Simulation summary

## W18O49 in P2/m
revTPSS results
spin moment per W atom: 0.00 μB

## orthorhombic WTe<sub>2</sub>
SCAN results
spin moment per W atom: 0.00 μB